formula; space group; system; method; volume [Å³/atom]
TiGaB; P-6m2; -1% biaxial strain in the (0001) plane; DFT (r2SCAN); 12.0